Task: estimate the r²SCAN result for Mg3Ag2Zn7 (space group R-3m).
Answer: electric field gradient Vzz at Ag -3.03 ×10²¹ V/m² and (Vxx − Vyy)/Vzz at the Ag site 0.00

Task: estimate the r²SCAN result for Sr5Ga5Si (space group P-6m2, #187).
Answer: electric field gradient Vzz at Si -0.42 ×10²¹ V/m² and (Vxx − Vyy)/Vzz at the Si site 0.00

Q: What does r²SCAN give for Ti3CuO (space group Cmcm, #63)?
A: The electric field gradient Vzz at Cu is 5.01 ×10²¹ V/m², the (Vxx − Vyy)/Vzz at the Cu site is 0.63, the Cu NQCC (absolute value) is 26.6 MHz, the highest nuclear quadrupole resonance frequency of copper is 14.2 MHz, the electric field gradient Vzz at O is -0.88 ×10²¹ V/m² and the (Vxx − Vyy)/Vzz at the O site is 0.69.

Task: estimate the r²SCAN result for TaV5Sn2 (space group P-4m2, #115).
Answer: electric field gradient Vzz at Ta 3.20 ×10²¹ V/m², (Vxx − Vyy)/Vzz at the Ta site 0.90, Ta NQCC (absolute value) 246 MHz, highest nuclear quadrupole resonance frequency of tantalum 48.0 MHz, electric field gradient Vzz at Sn -4.14 ×10²¹ V/m² and (Vxx − Vyy)/Vzz at the Sn site 0.38

Q: What does r²SCAN give for ScFe2GaC (space group Cmcm)?
A: The electric field gradient Vzz at Ga is -7.82 ×10²¹ V/m², the (Vxx − Vyy)/Vzz at the Ga site is 0.36, the Ga NQCC (absolute value) is 32.3 MHz, the highest nuclear quadrupole resonance frequency of gallium is 16.5 MHz, the electric field gradient Vzz at C is -2.66 ×10²¹ V/m² and the (Vxx − Vyy)/Vzz at the C site is 0.09.

Q: What does r²SCAN give for Ca2La3Sn4 (space group P21/c, #14)?
A: The electric field gradient Vzz at Ca is 1.34 ×10²¹ V/m², the (Vxx − Vyy)/Vzz at the Ca site is 0.97, the Ca NQCC (absolute value) is 1.32 MHz and the highest nuclear quadrupole resonance frequency of calcium is 0.255 MHz.

Q: What does r²SCAN+U give for Bi3CoO7 (space group Ama2, #40)?
A: The electric field gradient Vzz at Co is 2.59 ×10²¹ V/m², the (Vxx − Vyy)/Vzz at the Co site is 0.56, the Co NQCC (absolute value) is 26.4 MHz and the highest nuclear quadrupole resonance frequency of cobalt is 5.46 MHz.

Task: estimate the r²SCAN+rVV10 result for KZnP (space group P-6m2, #187).
Answer: electric field gradient Vzz at K -2.11 ×10²¹ V/m², (Vxx − Vyy)/Vzz at the K site 0.00, K NQCC (absolute value) 3.08 MHz, highest nuclear quadrupole resonance frequency of potassium 1.54 MHz, electric field gradient Vzz at Zn 14.4 ×10²¹ V/m² and (Vxx − Vyy)/Vzz at the Zn site 0.00

Q: What does r²SCAN+rVV10 give for RbBeScSe3 (space group Cmcm, #63)?
A: The electric field gradient Vzz at Rb is 3.01 ×10²¹ V/m², the (Vxx − Vyy)/Vzz at the Rb site is 0.86, the Rb NQCC (absolute value) is 9.70 MHz, the highest nuclear quadrupole resonance frequency of rubidium is 5.42 MHz, the electric field gradient Vzz at Be is -0.27 ×10²¹ V/m² and the (Vxx − Vyy)/Vzz at the Be site is 0.59.

Q: What does r²SCAN give for Na5GaPb2 (space group P21/m, #11)?
A: The electric field gradient Vzz at Ga is -13.9 ×10²¹ V/m², the (Vxx − Vyy)/Vzz at the Ga site is 0.06, the Ga NQCC (absolute value) is 57.6 MHz and the highest nuclear quadrupole resonance frequency of gallium is 28.8 MHz.

Q: What does r²SCAN+U give for CaVSi4O11 (space group Pna21)?
A: The electric field gradient Vzz at Ca is -1.64 ×10²¹ V/m², the (Vxx − Vyy)/Vzz at the Ca site is 0.40, the Ca NQCC (absolute value) is 1.62 MHz, the highest nuclear quadrupole resonance frequency of calcium is 0.340 MHz, the electric field gradient Vzz at V is 7.41 ×10²¹ V/m² and the (Vxx − Vyy)/Vzz at the V site is 0.13.

Task: estimate the r²SCAN result for Mg4Ir2InGe (space group P-6m2, #187).
Answer: electric field gradient Vzz at In 28.9 ×10²¹ V/m², (Vxx − Vyy)/Vzz at the In site 0.00, In NQCC (absolute value) 539 MHz, highest nuclear quadrupole resonance frequency of indium 89.8 MHz, electric field gradient Vzz at Ge 16.6 ×10²¹ V/m² and (Vxx − Vyy)/Vzz at the Ge site 0.00

Task: estimate the r²SCAN result for RaBiPtO6 (space group P312, #149).
Answer: electric field gradient Vzz at Ra -28.9 ×10²¹ V/m², (Vxx − Vyy)/Vzz at the Ra site 0.22, electric field gradient Vzz at Bi 25.5 ×10²¹ V/m², (Vxx − Vyy)/Vzz at the Bi site 0.23, Bi NQCC (absolute value) 260 MHz and highest nuclear quadrupole resonance frequency of bismuth 43.1 MHz

Q: What does r²SCAN+rVV10 give for CsNiNpSe3 (space group P21/m, #11)?
A: The electric field gradient Vzz at Cs is -7.06 ×10²¹ V/m², the (Vxx − Vyy)/Vzz at the Cs site is 0.62, the Cs NQCC (absolute value) is 0.586 MHz, the highest nuclear quadrupole resonance frequency of cesium is 0.120 MHz, the electric field gradient Vzz at Ni is 4.02 ×10²¹ V/m² and the (Vxx − Vyy)/Vzz at the Ni site is 0.96.

Task: estimate the r²SCAN result for Nb6SnSb (space group Pm-3, #200).
Answer: electric field gradient Vzz at Nb 3.70 ×10²¹ V/m², (Vxx − Vyy)/Vzz at the Nb site 0.48, Nb NQCC (absolute value) 28.6 MHz, highest nuclear quadrupole resonance frequency of niobium 4.68 MHz, electric field gradient Vzz at Sn 0.00 ×10²¹ V/m² and electric field gradient Vzz at Sb 0.00 ×10²¹ V/m²

Q: What does r²SCAN+rVV10 give for C17H17NO2S (space group P-1, #2)?
A: The electric field gradient Vzz at N is -8.43 ×10²¹ V/m², the (Vxx − Vyy)/Vzz at the N site is 0.16, the N NQCC (absolute value) is 4.17 MHz, the highest nuclear quadrupole resonance frequency of nitrogen is 3.29 MHz, the electric field gradient Vzz at S is 6.33 ×10²¹ V/m² and the (Vxx − Vyy)/Vzz at the S site is 0.17.

Task: estimate the r²SCAN+rVV10 result for C7H9N2O4P (space group P-1, #2).
Answer: electric field gradient Vzz at P -3.43 ×10²¹ V/m² and (Vxx − Vyy)/Vzz at the P site 0.70

Q: What does r²SCAN+U give for NaCa3Mg3FeSi8O24 (space group P2, #3)?
A: The electric field gradient Vzz at Na is 1.14 ×10²¹ V/m², the (Vxx − Vyy)/Vzz at the Na site is 0.41, the Na NQCC (absolute value) is 2.87 MHz, the highest nuclear quadrupole resonance frequency of sodium is 1.48 MHz, the electric field gradient Vzz at Fe is -2.10 ×10²¹ V/m² and the (Vxx − Vyy)/Vzz at the Fe site is 0.35.

Task: estimate the r²SCAN+rVV10 result for SrGeBi (space group Cmcm).
Answer: electric field gradient Vzz at Sr -1.13 ×10²¹ V/m², (Vxx − Vyy)/Vzz at the Sr site 0.69, Sr NQCC (absolute value) 8.34 MHz, highest nuclear quadrupole resonance frequency of strontium 1.34 MHz, electric field gradient Vzz at Ge -11.1 ×10²¹ V/m² and (Vxx − Vyy)/Vzz at the Ge site 0.73

Q: What does r²SCAN give for Sc5Ir4In (space group P4/mmm)?
A: The electric field gradient Vzz at In is -9.77 ×10²¹ V/m², the (Vxx − Vyy)/Vzz at the In site is 0.00, the In NQCC (absolute value) is 182 MHz and the highest nuclear quadrupole resonance frequency of indium is 30.4 MHz.

Task: estimate the r²SCAN result for BaPt2Si2 (space group Fddd, #70).
Answer: electric field gradient Vzz at Ba 4.16 ×10²¹ V/m², (Vxx − Vyy)/Vzz at the Ba site 0.60, Ba NQCC (absolute value) 23.7 MHz, highest nuclear quadrupole resonance frequency of barium 12.6 MHz, electric field gradient Vzz at Si 3.50 ×10²¹ V/m² and (Vxx − Vyy)/Vzz at the Si site 0.48

Q: What does r²SCAN+U give for RbMnCrF6 (space group P312, #149)?
A: The electric field gradient Vzz at Rb is -4.53 ×10²¹ V/m², the (Vxx − Vyy)/Vzz at the Rb site is 0.00, the Rb NQCC (absolute value) is 14.6 MHz, the highest nuclear quadrupole resonance frequency of rubidium is 7.31 MHz, the electric field gradient Vzz at Mn is 2.74 ×10²¹ V/m² and the (Vxx − Vyy)/Vzz at the Mn site is 0.00.

Task: estimate the r²SCAN+rVV10 result for AgGeTeSe (space group P4mm, #99).
Answer: electric field gradient Vzz at Ag 2.70 ×10²¹ V/m², (Vxx − Vyy)/Vzz at the Ag site 0.00, electric field gradient Vzz at Ge -6.00 ×10²¹ V/m², (Vxx − Vyy)/Vzz at the Ge site 0.00, Ge NQCC (absolute value) 28.4 MHz and highest nuclear quadrupole resonance frequency of germanium 4.74 MHz

Q: What does r²SCAN+rVV10 give for C9H10ClN3O5Ru (space group P-1)?
A: The electric field gradient Vzz at Ru is 7.71 ×10²¹ V/m², the (Vxx − Vyy)/Vzz at the Ru site is 0.73, the Ru NQCC (absolute value) is 85.7 MHz, the highest nuclear quadrupole resonance frequency of ruthenium is 23.7 MHz, the electric field gradient Vzz at Cl is 14.0 ×10²¹ V/m² and the (Vxx − Vyy)/Vzz at the Cl site is 0.05.